Relaxed structures from a DFT study of interstitial H near the interface of SiO2 on the polar faces of 4H-SiC (model 3)

They can include metastable forms and reference structures, such as a clean host or a free molecule. Learned potentials proposed many of the starting structures, and made any amorphous part.

A periodic cell (C91H9O62Si119, charge -1), relaxed in r2SCAN:
281
Lattice="11.0972 0 0 -0.4268 11.089 0 -0.2774 0.1456 26.3739" pbc="T T T"
C 4.117 4.476 0.618
C 3.27 7.449 0.591
C 5.493 9.702 0.612
C 0.05 0.059 0.748
C 8.08 0.838 0.699
C 5.048 1.541 0.719
C 10.146 3.027 0.74
C 7.137 3.781 0.684
C 1.161 5.223 0.749
C 6.31 6.727 0.73
C 1.97 2.181 0.761
C 9.302 5.984 0.773
C 0.335 8.181 0.781
C 8.5 9.001 0.792
C 2.428 10.41 0.849
Si 5.02 7.988 1.228
Si 9.799 1.279 1.299
Si 6.757 2.043 1.31
Si 3.728 2.745 1.25
Si 0.74 3.502 1.338
Si 8.855 4.258 1.307
Si 5.848 5 1.286
Si 2.873 5.732 1.272
Si 8.024 7.225 1.313
Si 7.156 10.208 1.309
Si 4.206 10.892 1.267
Si -0.101 6.465 1.353
Si 2.04 8.65 1.353
Si 10.222 9.453 1.384
Si 1.635 0.536 1.619
C 9.746 1.287 3.218
C 6.736 2.033 3.205
C 3.728 2.763 3.18
C 0.756 3.504 3.236
C 8.861 4.248 3.21
C 5.862 4.992 3.186
C 2.889 5.729 3.186
C -0.094 6.465 3.245
C 8.018 7.224 3.213
C 5.014 7.957 3.165
C 7.167 10.176 3.214
C 4.171 10.898 3.201
C 2.044 8.667 3.254
C 10.178 9.431 3.273
C 1.621 0.547 3.414
Si 6.306 0.303 3.835
Si 8.447 2.518 3.833
Si 5.444 3.265 3.814
Si 2.467 4.005 3.832
Si 7.579 5.487 3.821
Si 4.591 6.233 3.811
Si 6.723 8.447 3.818
Si 3.75 9.176 3.842
Si 3.352 1.048 3.885
Si 0.323 1.797 3.911
Si 10.571 4.743 3.852
Si 1.615 6.948 3.862
Si 9.726 7.703 3.862
Si 0.771 9.887 3.932
Si 8.878 10.657 3.856
C 6.307 0.299 5.739
C 8.443 2.519 5.738
C 5.448 3.263 5.721
C 2.468 4.004 5.74
C 7.582 5.481 5.728
C 4.592 6.225 5.722
C 6.726 8.434 5.73
C 3.334 1.048 5.778
C 0.329 1.792 5.794
C 10.577 4.744 5.754
C 1.615 6.954 5.762
C 9.723 7.699 5.763
C 3.744 9.177 5.751
C 0.765 9.904 5.815
C 8.873 10.651 5.76
Si 6.729 2.026 6.345
Si 5.87 4.991 6.341
Si 1.617 0.555 6.403
Si 9.718 1.288 6.379
Si 3.748 2.777 6.368
Si 0.763 3.519 6.385
Si 8.868 4.249 6.352
Si 2.894 5.727 6.369
Si -0.092 6.47 6.382
Si 8.01 7.207 6.356
Si 5.02 7.942 6.36
Si 2.047 8.673 6.402
Si 10.147 9.419 6.403
Si 7.16 10.152 6.361
Si 4.178 10.896 6.377
C 6.725 2.021 8.235
C 8.875 4.251 8.24
C 5.867 4.989 8.236
C 8.017 7.206 8.249
C 1.61 0.555 8.303
C 9.72 1.282 8.261
C 3.739 2.774 8.255
C 0.765 3.516 8.279
C 2.888 5.727 8.267
C -0.087 6.478 8.28
C 5.015 7.936 8.258
C 2.04 8.677 8.299
C 10.149 9.422 8.302
C 7.161 10.142 8.258
C 4.168 10.893 8.267
Si 7.159 3.755 8.835
Si 10.993 0.059 8.931
Si 8.012 0.783 8.862
Si 5.008 1.537 8.873
Si 2.045 2.285 8.92
Si 10.149 3.006 8.876
Si 4.157 4.492 8.887
Si 1.184 5.242 8.912
Si 9.302 5.982 8.88
Si 6.312 6.715 8.866
Si 3.312 7.441 8.92
Si 0.333 8.198 8.944
Si 8.446 8.918 8.917
Si 5.449 9.659 8.883
Si 2.463 10.403 8.918
C 8.004 0.77 10.74
C 7.163 3.755 10.703
C 6.319 6.716 10.749
C -0.112 0.066 10.847
C 4.996 1.535 10.762
C 2.046 2.29 10.833
C 10.149 2.994 10.759
C 4.147 4.491 10.786
C 1.177 5.244 10.817
C 9.319 5.985 10.77
C 3.301 7.435 10.835
C 8.456 8.907 10.838
C 5.445 9.652 10.773
C 2.457 10.408 10.817
C 0.338 8.211 10.871
Si 6.723 2.022 11.289
Si 8.881 4.248 11.314
Si 5.876 4.987 11.31
Si 1.608 0.561 11.444
Si 9.668 1.294 11.431
Si 0.74 3.518 11.417
Si 8.025 7.161 11.438
Si 5.025 7.921 11.393
Si 7.156 10.139 11.393
Si 4.173 10.892 11.397
Si 3.762 2.78 11.472
Si 2.872 5.704 11.477
Si -0.086 6.48 11.469
Si 2.051 8.699 11.496
Si 10.15 9.439 11.519
C 6.717 2 13.102
C 8.906 4.259 13.139
C 5.858 4.99 13.128
C 1.608 0.592 13.33
C 0.709 3.523 13.301
C 5.029 7.886 13.268
C 7.141 10.114 13.271
C 4.192 10.886 13.285
C 9.614 1.303 13.361
C 2.864 5.681 13.439
C -0.063 6.49 13.394
C 8.029 7.114 13.368
C 2.082 8.726 13.436
C 3.793 2.784 13.458
C 10.154 9.464 13.487
Si 6.324 0.337 13.784
Si 3.362 1.026 13.929
Si 0.241 1.799 13.85
Si 8.285 2.658 13.868
Si 5.649 3.305 13.898
Si 10.511 4.762 13.899
Si 7.537 5.27 13.888
Si 4.631 6.143 13.862
Si 6.741 8.355 13.851
Si 2.389 3.919 14.049
Si 1.65 7.001 14.044
Si 9.715 7.687 14.024
Si 3.856 9.162 13.973
Si 8.777 10.665 14.011
Si 0.806 9.997 14.075
C 7.165 3.734 15.117
O 6.444 0.556 15.402
O 0.094 1.869 15.464
O 10.202 4.82 15.53
O 4.843 5.942 15.472
H 9.698 7.654 15.507
O 6.705 8.245 15.477
O 3.424 0.837 15.552
O 4.226 9.134 15.607
O 8.453 10.682 15.647
O 2.053 3.639 15.685
O 1.77 7.204 15.682
O 1.007 10.246 15.722
H 7.168 3.727 16.202
Si 1.018 2.648 16.532
Si 5.548 8.728 16.505
Si 7.103 11.099 16.472
Si 2.397 0.162 16.607
Si 10.506 4.874 17.119
Si 4.7 6.026 17.07
Si 1.855 6.758 17.238
O 1.709 1.447 17.347
O 6.294 9.938 17.288
O 7.898 1.186 17.495
O 0.007 3.425 17.527
O 0.58 5.872 17.498
O 3.166 5.867 17.491
O 5.218 7.506 17.512
O 5.479 4.803 17.756
O 2.707 10.512 17.823
O 9.319 5.464 18.051
O 1.818 7.844 18.43
Si 7.587 1.649 18.995
O 6.996 3.153 19.024
Si 5.681 4.079 19.19
O 10.49 7.641 19.415
Si 2.566 10.506 19.441
Si 9.591 6.274 19.465
O 4.419 3.163 19.626
O 6.532 0.647 19.722
Si 0.895 8.195 19.736
O 8.986 1.621 19.808
O 1.139 9.808 19.85
O 3.811 9.59 19.928
O 8.125 6.706 19.959
O 3.06 0.911 20.069
O 5.919 5.244 20.274
O 10.354 5.215 20.435
O 5.856 7.895 20.503
Si 3.822 2.163 20.771
Si 6.727 6.56 20.752
Si 4.738 8.918 21.074
O 1.331 7.574 21.173
Si 6.27 0.589 21.341
Si 9.045 1.711 21.421
O 5.031 1.57 21.672
O 2.848 2.994 21.747
O 9.325 3.23 21.848
O 5.513 10.16 21.793
Si 10.283 4.522 21.899
O 10.183 0.748 22.024
O 7.611 1.206 22.007
O 3.773 8.067 22.035
O 2.767 5.624 22.061
O 7.056 6.331 22.309
Si 2.439 7.198 22.307
O 0.633 4.132 22.48
Si 2.245 4.202 22.634
O 9.58 5.564 22.891
O 8.692 9.807 23.277
Si 8.165 6.088 23.448
Si 9.582 11.138 23.473
O 1.977 7.436 23.868
O -0.026 10.979 24.088
O 2.674 4.105 24.206
O 8.531 7.441 24.195
O 6.289 8.709 24.433
Si 7.88 8.909 24.382
O 9.321 1.04 24.554
O 5.237 3.952 24.646
O 7.606 5.075 24.552
O 6.518 11.011 24.622
O 7.327 2.507 24.672
O 4.068 6.275 24.749
O 3.91 8.93 24.685
H 4.292 11.101 24.669
Si 3.16 7.604 25.05
Si 5.197 9.953 25.01
Si 3.896 4.712 25.115
Si 7.832 1.08 25.216
Si 6.752 3.887 25.208
Si 0.848 0.387 25.556
O 1.382 1.965 25.712
O 8.538 9.428 25.776
O 1.758 10.543 25.806
H 4.773 1.651 25.994
H 9.913 3.175 26.016
H 0.836 5.358 26.023
H 6.06 6.888 26.007
H 9.06 6.151 26.055
H 0.049 8.335 26.057

A periodic cell (C91H9O62Si119, net moment 1 μB), relaxed in r2SCAN:
281
Lattice="11.0972 0 0 -0.4268 11.089 0 -0.2774 0.1456 26.3739" pbc="T T T"
C 7.158 3.753 0.628
C 4.139 4.515 0.599
C 3.303 7.504 0.561
C 5.551 9.701 0.59
C 0.066 0.076 0.74
C 5.059 1.549 0.683
C 10.166 3.021 0.724
C 1.183 5.24 0.732
C 6.346 6.728 0.716
C 8.087 0.809 0.806
C 1.992 2.208 0.752
C 9.328 5.973 0.77
C 0.361 8.188 0.776
C 8.55 8.996 0.804
C 2.442 10.428 0.813
Si 3.746 2.771 1.239
Si 9.821 1.289 1.326
Si 6.765 2.037 1.316
Si 0.758 3.519 1.337
Si 8.879 4.248 1.3
Si 5.876 4.997 1.278
Si 2.889 5.761 1.264
Si 8.064 7.215 1.324
Si 5.049 7.971 1.251
Si 4.216 10.912 1.258
Si -0.078 6.47 1.361
Si 2.057 8.675 1.358
Si 10.263 9.462 1.404
Si 7.212 10.191 1.368
Si 1.66 0.563 1.617
C 9.773 1.294 3.222
C 6.753 2.041 3.194
C 3.752 2.777 3.156
C 0.777 3.515 3.222
C 8.879 4.247 3.192
C 5.89 4.994 3.163
C 2.912 5.748 3.164
C -0.07 6.473 3.237
C 8.046 7.229 3.205
C 5.043 7.965 3.153
C 2.069 8.681 3.239
C 7.192 10.166 3.231
C 4.2 10.902 3.17
C 10.208 9.441 3.272
C 1.646 0.558 3.399
Si 6.33 0.311 3.84
Si 8.468 2.525 3.84
Si 5.466 3.272 3.817
Si 2.487 4.018 3.826
Si 7.606 5.487 3.824
Si 4.615 6.235 3.809
Si 6.752 8.441 3.839
Si 3.774 9.183 3.843
Si 3.377 1.062 3.879
Si 0.349 1.81 3.918
Si 10.591 4.749 3.854
Si 1.637 6.959 3.865
Si 9.754 7.708 3.872
Si 0.799 9.9 3.939
Si 8.909 10.664 3.874
C 6.328 0.307 5.726
C 8.464 2.525 5.729
C 5.469 3.272 5.708
C 2.489 4.013 5.724
C 10.597 4.75 5.743
C 7.605 5.486 5.716
C 4.616 6.23 5.705
C 6.748 8.435 5.726
C 3.769 9.184 5.736
C 3.36 1.057 5.759
C 0.354 1.8 5.785
C 1.638 6.962 5.751
C 9.745 7.705 5.756
C 0.791 9.912 5.804
C 8.896 10.658 5.756
Si 6.749 2.036 6.35
Si 5.893 4.997 6.346
Si 1.642 0.564 6.406
Si 9.742 1.297 6.385
Si 3.769 2.788 6.37
Si 0.784 3.527 6.39
Si 8.888 4.255 6.359
Si 2.917 5.733 6.372
Si -0.07 6.475 6.388
Si 8.033 7.209 6.366
Si 5.042 7.946 6.366
Si 2.07 8.68 6.405
Si 10.173 9.425 6.407
Si 7.181 10.159 6.364
Si 4.2 10.904 6.378
C 6.744 2.031 8.225
C 3.759 2.784 8.246
C 8.893 4.258 8.232
C 5.888 4.995 8.226
C 8.038 7.211 8.243
C 5.035 7.94 8.249
C 7.178 10.152 8.239
C 1.633 0.563 8.289
C 9.742 1.292 8.252
C 0.784 3.524 8.271
C 2.911 5.732 8.26
C -0.066 6.482 8.272
C 2.062 8.682 8.288
C 10.174 9.429 8.285
C 4.187 10.899 8.253
Si 7.179 3.767 8.846
Si -0.083 0.067 8.927
Si 8.032 0.792 8.858
Si 5.026 1.544 8.871
Si 2.064 2.292 8.921
Si 10.166 3.017 8.886
Si 4.183 4.5 8.899
Si 1.206 5.248 8.916
Si 9.322 5.985 8.889
Si 6.331 6.718 8.875
Si 3.332 7.446 8.923
Si 0.353 8.203 8.943
Si 8.469 8.931 8.907
Si 5.47 9.664 8.88
Si 2.482 10.408 8.915
C 8.023 0.78 10.721
C 5.012 1.539 10.747
C 7.18 3.766 10.706
C 6.336 6.717 10.748
C -0.091 0.074 10.828
C 2.065 2.295 10.821
C 10.161 3.009 10.763
C 4.175 4.498 10.793
C 1.197 5.249 10.81
C 9.334 5.987 10.768
C 3.318 7.439 10.829
C 8.478 8.927 10.795
C 5.463 9.654 10.76
C 2.474 10.409 10.805
C 0.355 8.215 10.858
Si 6.741 2.03 11.281
Si 1.625 0.565 11.435
Si 9.686 1.301 11.426
Si 0.757 3.522 11.415
Si 8.885 4.259 11.36
Si 5.907 4.991 11.36
Si 8.045 7.185 11.431
Si 5.046 7.921 11.394
Si 7.18 10.148 11.374
Si 4.191 10.894 11.386
Si 3.78 2.785 11.475
Si 2.892 5.707 11.481
Si -0.075 6.483 11.465
Si 2.067 8.699 11.492
Si 10.164 9.446 11.503
C 6.73 1.997 13.077
C 8.907 4.26 13.185
C 5.884 4.985 13.179
C 7.158 10.127 13.245
C 1.624 0.589 13.318
C 9.635 1.3 13.338
C 0.731 3.522 13.293
C 8.052 7.168 13.293
C 5.045 7.888 13.267
C 4.202 10.882 13.266
C 3.803 2.778 13.442
C 2.876 5.684 13.438
C -0.054 6.492 13.38
C 2.094 8.721 13.434
C 10.174 9.468 13.466
Si 6.337 0.339 13.749
Si 0.253 1.798 13.83
Si 6.773 8.362 13.813
Si 3.376 1.026 13.907
Si 8.28 2.644 13.897
Si 5.676 3.281 13.93
Si 10.525 4.761 13.883
Si 4.651 6.14 13.867
Si 2.41 3.915 14.035
Si 1.65 6.993 14.034
Si 9.706 7.691 13.986
Si 3.871 9.162 13.96
Si 8.799 10.67 13.975
Si 7.559 5.291 14.054
Si 0.813 9.994 14.051
C 7.142 3.571 15.156
O 6.424 0.497 15.379
O 6.724 8.289 15.45
O 3.434 0.83 15.538
O 0.121 1.858 15.451
O 10.305 4.811 15.53
O 4.793 5.957 15.496
H 9.682 7.647 15.473
O 4.226 9.14 15.605
O 8.479 10.693 15.624
O 2.08 3.638 15.685
O 1.74 7.171 15.69
O 1.008 10.236 15.709
H 7.171 3.644 16.236
Si 7.115 11.082 16.416
Si 1.043 2.642 16.51
Si 5.568 8.75 16.474
Si 2.396 0.158 16.571
Si 10.542 4.848 17.108
Si 4.692 6.075 17.08
Si 1.837 6.754 17.241
O 1.726 1.438 17.342
O 6.32 9.946 17.292
O 7.892 1.187 17.458
O 0.038 3.4 17.537
O 5.235 7.547 17.512
O 0.583 5.856 17.584
O 3.17 5.918 17.557
O 5.472 4.881 17.839
O 2.691 10.507 17.814
O 9.317 5.407 18.029
O 1.772 7.869 18.428
Si 7.527 1.659 18.913
O 6.944 3.143 19.041
Si 5.644 4.096 19.219
Si 9.593 6.185 19.437
Si 2.501 10.498 19.409
O 10.458 7.575 19.472
O 4.388 3.154 19.645
O 6.509 0.632 19.684
Si 0.85 8.191 19.722
O 8.875 1.586 19.823
O 1.078 9.812 19.849
O 3.761 9.597 19.936
O 8.132 6.583 19.993
O 2.998 0.9 20.08
O 10.347 5.068 20.381
O 5.927 5.153 20.413
O 5.838 7.816 20.444
Si 3.754 2.159 20.756
Si 6.733 6.509 20.774
Si 4.712 8.835 20.989
Si 6.123 0.488 21.223
O 1.308 7.622 21.187
Si 9.056 1.646 21.385
O 4.967 1.498 21.657
O 5.537 10.067 21.713
O 2.864 2.999 21.799
O 10.095 0.549 21.893
O 9.333 3.109 21.929
Si 10.296 4.44 21.858
O 3.793 8.02 22.017
O 7.485 1.118 22.125
O 2.677 5.646 22.09
Si 2.411 7.233 22.301
O 7.077 6.437 22.362
O 0.618 4.044 22.489
Si 2.224 4.207 22.663
O 9.582 5.519 22.791
O 8.91 9.528 23.227
Si 8.204 6.014 23.428
Si 9.579 10.984 23.372
Si 7.361 1.076 23.881
O 2.003 7.591 23.863
O -0.112 11.15 24.095
O 8.897 0.754 24.204
O 2.656 4.18 24.233
O 8.654 7.256 24.332
O 5.765 11.175 24.339
O 7.125 2.514 24.417
Si 8.137 8.746 24.431
O 6.528 8.765 24.445
O 7.683 4.956 24.492
O 5.22 4.074 24.6
O 3.993 9.082 24.622
O 4.071 6.385 24.718
Si 3.181 7.722 25.036
Si 3.885 4.814 25.117
Si 5.384 9.737 25.102
Si 6.715 3.881 25.169
Si 0.851 0.439 25.577
O 1.398 2.003 25.699
O 8.624 9.454 25.778
O 1.763 10.573 25.756
H 4.794 1.685 25.959
H 9.92 3.16 25.999
H 0.847 5.376 26.008
H 6.098 6.864 25.994
H 7.872 0.913 26.101
H 9.096 6.132 26.057
H 0.08 8.344 26.053

A periodic cell (C91H9O62Si119, net moment 1 μB), relaxed in r2SCAN:
281
Lattice="11.0972 0 0 -0.4268 11.089 0 -0.2774 0.1456 26.3739" pbc="T T T"
C 5.721 9.452 0.505
H 4.926 10.218 0.465
C 8.021 0.775 0.646
C 4.116 4.521 0.597
C 3.288 7.5 0.564
C 0.016 0.07 0.727
C 5.018 1.589 0.688
C 1.935 2.211 0.735
C 10.12 3.018 0.721
C 7.138 3.744 0.669
C 1.153 5.232 0.735
C 6.336 6.668 0.748
C 9.302 5.959 0.788
C 0.346 8.169 0.775
C 8.547 8.957 0.804
C 2.332 10.397 0.818
Si 3.685 2.795 1.244
Si 9.756 1.269 1.26
Si 6.739 2.016 1.301
Si 0.71 3.516 1.333
Si 8.843 4.241 1.317
Si 5.855 4.96 1.296
Si 2.863 5.757 1.252
Si 8.04 7.192 1.339
Si 5.036 7.899 1.266
Si 7.223 10.162 1.341
Si -0.106 6.46 1.36
Si 2.035 8.651 1.363
Si 10.249 9.449 1.384
Si 4.204 0.191 1.543
Si 1.6 0.58 1.626
C 9.714 1.284 3.189
C 6.715 2.023 3.191
C 3.714 2.796 3.176
C 0.738 3.51 3.226
C 8.847 4.241 3.211
C 5.857 4.983 3.186
C 2.877 5.748 3.167
C -0.102 6.468 3.244
C 8.014 7.219 3.223
C 5.01 7.949 3.17
C 2.038 8.68 3.249
C 7.159 10.164 3.216
C 10.172 9.43 3.265
C 4.166 10.896 3.29
C 1.581 0.553 3.418
Si 8.428 2.514 3.831
Si 5.427 3.266 3.821
Si 2.45 4.023 3.83
Si 7.571 5.479 3.832
Si 4.58 6.221 3.817
Si 6.719 8.437 3.835
Si 6.309 0.301 3.853
Si 3.309 1.079 3.888
Si 0.291 1.804 3.907
Si 10.557 4.745 3.857
Si 1.605 6.956 3.864
Si 9.721 7.703 3.87
Si 3.742 9.163 3.863
Si 0.756 9.896 3.94
Si 8.874 10.657 3.858
C 6.3 0.3 5.743
C 8.428 2.518 5.731
C 5.436 3.26 5.721
C 2.452 4.013 5.734
C 7.571 5.481 5.729
C 4.582 6.223 5.719
C 6.715 8.434 5.733
C 3.31 1.062 5.782
C 0.308 1.799 5.787
C 10.564 4.748 5.751
C 1.605 6.96 5.758
C 9.714 7.702 5.763
C 3.734 9.175 5.756
C 0.755 9.907 5.814
C 8.863 10.652 5.754
Si 5.859 4.989 6.347
Si 1.6 0.563 6.408
Si 9.703 1.29 6.382
Si 6.717 2.028 6.353
Si 3.731 2.783 6.373
Si 0.748 3.524 6.387
Si 8.856 4.249 6.355
Si 2.881 5.731 6.373
Si -0.102 6.473 6.386
Si 8.002 7.206 6.363
Si 5.01 7.941 6.369
Si 2.034 8.676 6.41
Si 10.137 9.421 6.409
Si 7.152 10.153 6.369
Si 4.161 10.904 6.377
C 6.715 2.024 8.235
C 8.865 4.252 8.238
C 5.857 4.991 8.235
C 8.008 7.207 8.249
C 1.596 0.559 8.301
C 9.709 1.284 8.259
C 3.728 2.781 8.255
C 0.755 3.519 8.276
C 2.878 5.731 8.265
C -0.095 6.48 8.278
C 5.006 7.937 8.259
C 2.03 8.68 8.299
C 10.139 9.424 8.301
C 7.152 10.144 8.257
C 4.156 10.897 8.262
Si 7.15 3.758 8.838
Si 10.982 0.062 8.933
Si 8.002 0.786 8.865
Si 4.997 1.542 8.873
Si 2.034 2.288 8.922
Si 10.14 3.007 8.877
Si 4.148 4.496 8.891
Si 1.175 5.245 8.915
Si 9.294 5.984 8.882
Si 6.303 6.716 8.87
Si 3.302 7.444 8.924
Si 0.324 8.201 8.947
Si 8.438 8.919 8.921
Si 5.439 9.662 8.884
Si 2.451 10.407 8.918
C 7.996 0.773 10.738
C 7.155 3.759 10.702
C 6.312 6.719 10.749
C 10.976 0.068 10.845
C 4.988 1.539 10.758
C 2.038 2.293 10.831
C 10.142 2.996 10.757
C 4.14 4.495 10.785
C 1.171 5.246 10.816
C 9.312 5.987 10.769
C 3.293 7.438 10.835
C 8.449 8.908 10.836
C 5.436 9.654 10.77
C 2.448 10.41 10.813
C 0.33 8.214 10.868
Si 6.716 2.026 11.288
Si 8.874 4.25 11.315
Si 5.869 4.99 11.313
Si 1.6 0.563 11.444
Si 9.66 1.296 11.431
Si 0.733 3.52 11.417
Si 8.018 7.163 11.441
Si 5.018 7.923 11.395
Si 7.148 10.141 11.39
Si 4.165 10.895 11.394
Si 3.755 2.784 11.471
Si 2.867 5.707 11.48
Si -0.092 6.483 11.468
Si 2.044 8.701 11.496
Si 10.143 9.441 11.52
C 6.711 2.004 13.099
C 8.901 4.261 13.138
C 5.853 4.993 13.129
C 1.602 0.595 13.327
C 0.705 3.524 13.298
C 5.023 7.888 13.27
C 7.135 10.116 13.265
C 4.184 10.889 13.277
C 9.608 1.306 13.358
C 2.862 5.683 13.442
C -0.067 6.493 13.39
C 8.023 7.117 13.37
C 2.076 8.728 13.434
C 3.787 2.788 13.452
C 10.15 9.466 13.484
Si 6.317 0.339 13.773
Si 0.235 1.8 13.849
Si 3.357 1.031 13.921
Si 8.279 2.66 13.866
Si 5.643 3.307 13.897
Si 10.509 4.765 13.892
Si 7.532 5.272 13.889
Si 4.63 6.146 13.87
Si 6.735 8.359 13.851
Si 2.384 3.92 14.048
Si 1.648 7.002 14.041
Si 9.711 7.69 14.024
Si 3.849 9.168 13.969
Si 8.773 10.666 14.002
Si 0.803 9.999 14.074
C 7.16 3.735 15.116
O 6.433 0.552 15.39
O 3.421 0.852 15.545
O 0.091 1.866 15.463
O 10.209 4.828 15.523
O 4.856 5.945 15.483
H 9.698 7.657 15.507
O 6.696 8.26 15.478
O 4.217 9.15 15.603
O 8.45 10.677 15.636
O 2.047 3.639 15.684
O 1.778 7.197 15.68
O 1.014 10.247 15.721
H 7.168 3.728 16.201
Si 1.014 2.646 16.53
Si 5.539 8.751 16.502
Si 7.1 11.103 16.451
Si 2.402 0.169 16.599
Si 10.515 4.88 17.108
Si 4.715 6.046 17.08
Si 1.872 6.748 17.232
O 1.706 1.445 17.348
O 6.291 9.956 17.288
O 7.902 1.213 17.446
O 0.002 3.426 17.522
O 0.593 5.87 17.507
O 3.181 5.855 17.494
O 5.2 7.538 17.517
O 5.53 4.87 17.807
O 2.739 10.53 17.808
O 9.325 5.491 18.027
O 1.846 7.848 18.417
Si 7.614 1.662 18.948
O 7.066 3.18 19.014
Si 5.75 4.099 19.209
Si 9.649 6.265 19.444
O 10.524 7.648 19.42
Si 2.612 10.519 19.422
O 4.495 3.16 19.619
O 6.541 0.676 19.675
Si 0.927 8.215 19.715
O 9.018 1.575 19.751
O 1.185 9.824 19.839
O 3.865 9.595 19.899
O 8.204 6.667 20.023
O 3.105 0.922 20.067
O 10.457 5.168 20.344
O 6.004 5.203 20.358
O 5.914 7.853 20.524
Si 3.884 2.169 20.759
Si 6.803 6.535 20.805
Si 4.802 8.917 21.03
O 1.367 7.612 21.165
Si 6.305 0.588 21.29
Si 9.083 1.663 21.356
O 5.066 1.543 21.675
O 5.597 10.148 21.742
O 2.965 3.039 21.755
O 9.439 3.163 21.786
Si 10.392 4.461 21.794
O 10.165 0.642 21.97
O 7.642 1.204 21.964
O 3.829 8.112 22.028
O 2.804 5.687 22.087
Si 2.482 7.265 22.287
O 0.725 4.094 22.418
O 7.156 6.353 22.38
Si 2.321 4.236 22.617
O 9.685 5.508 22.776
O 8.869 9.596 23.232
Si 8.306 5.953 23.434
Si 9.549 11.055 23.418
O 2.033 7.598 23.848
O -0.084 11.068 24.092
O 2.721 4.182 24.203
O 8.768 7.229 24.303
O 6.539 8.538 24.264
O 9.045 0.806 24.431
Si 8.147 8.689 24.357
O 7.797 4.878 24.501
O 7.131 2.397 24.649
O 5.291 4.125 24.61
O 4.025 9.08 24.631
O 6.013 11.041 24.602
O 4.097 6.399 24.74
Si 3.195 7.73 25.027
Si 5.517 9.551 25.029
Si 3.928 4.82 25.104
Si 7.606 0.958 25.159
Si 6.769 3.851 25.19
Si 0.815 0.431 25.557
O 1.34 2.008 25.689
O 8.481 9.409 25.758
O 1.747 10.587 25.775
H 4.714 1.61 25.973
H 9.878 3.195 25.997
H 0.816 5.369 26.01
H 6.08 6.818 26.026
H 9.057 6.122 26.073
H 0.071 8.321 26.051
